Computed values

Ni2B (I4/mcm)
functional: SCAN+rVV10
mean density of states in a window of roughly ±0.2 eV centred on EF: 0.577 states/eV per atom